| formula | system | functional | remark | reaction energy ΔE for V_O (charge 0) + ½N2 → filled site (charge -1) with E_F at the conduction band minimum (negative if favourable) [eV] | reaction energy ΔE for V_O (charge +2) + ½N2 → filled site (charge -1) with E_F at the conduction band minimum (negative if favourable) [eV] |
|---|---|---|---|---|---|
| N on O's site in amorphous InGaZnO4 | at an O site originally bonded to Ga at 1.89 Å, Zn at 2.07 Å, In at 2.13 Å, Zn at 2.15 Å | DD-PBE0 | a learned potential made the glass; not checked against measurements, and a related check on crystals missed; one site in one model | 0.29 | -0.10 |